Simulation summary

DFT (r2SCAN) gives Co2MnSb (Fm-3m) (using the Co2MnGa cell parameters) (remark: without LO-TO splitting) a highest Γ-point phonon frequency of 322 cm⁻¹.
hybrid DFT (HSE06) gives MgLuScIn (F-43m) a second-order elastic constant C44 of 67.86 GPa and a Voigt-Reuss-Hill Poisson ratio ν_VRH of 0.274.
rSCAN predicts that Zr2VRh (P4/mmm) (remark: doubtful: it includes the strain energy of another functional's geometry) has a ΔE_f of -0.37 eV per atom.
PBE0-1/3 gives BiInTe3 (P2_1/m) (remark: doubtful: the k-mesh, or the interpolation on it, may be too coarse) a calculated minimum direct band gap of 1.707 eV.
hybrid DFT (HSE06) gives YSc3S4 (Pm-3m) (remark: doubtful: it includes the strain energy of another functional's geometry) a ΔE_f of -2.02 eV per atom.
PET-OMAD-S (machine-learned potential) predicts that TaAl (P2_1/m) has an isotropic shear modulus μ (Hill approximation) of 62.32 GPa, a Young's modulus (Voigt–Reuss–Hill average) of 164.8 GPa, a Voigt-Reuss-Hill Poisson ratio ν_VRH of 0.322, a longitudinal sound velocity v_l (polycrystalline) of 4.737 km/s, a polycrystalline transverse sound velocity of 2.427 km/s and an elastic-constant Debye temperature T_D of 319.1 K.
DFT (PBEsol) predicts that Nb2Al (I4/mmm) (on the lattice of Nb2In) (remark: without LO-TO splitting) has a highest Γ-point phonon frequency of 247 cm⁻¹.
PET-OMAD-S (machine-learned potential) gives Ga2NAs (R3m) (under an applied pressure of 3 GPa) an average volume per atom of 16.1 Å3/atom.
SCAN predicts that MgNiTh2N4 (Pmm2) has a density of states N(E) averaged over approximately E_F ± 0.2 eV of 0.186 states/eV per atom.
DFT (r2SCAN) predicts that Hf4RhPd (P4/mmm) has an intrinsic resistivity at 300 K of 28.4 μΩ cm.
DFT-LDA predicts that Li2HgSiS2Se2 (C2) has an average volume per atom of 21.1 Å3/atom.
r²SCAN0 predicts that CaSr2Sb2 (P-3m1) has an average volume per atom of 36.8 Å3/atom.
hybrid DFT (HSE06) gives Ba2LaTaO6 (C2/m) (under an applied pressure of 10 GPa) a maximum distance from La to its first-shell neighbors of 2.333 angstrom and a volumetric change of -6.423 %.
DFT-LDA gives MgCN2 (R-3m) ((11-20) plane strained biaxially by +1%, remaining dimensions unchanged) a calculated minimum direct band gap of 4.296 eV.
HISS predicts that La3CuGe3 (Imm2) has a calculated bandgap energy of 0.00 eV.
hybrid DFT (HSE06) predicts that BeZn4SeTe4 (Imm2) has a calculated minimum direct band gap of 2.360 eV.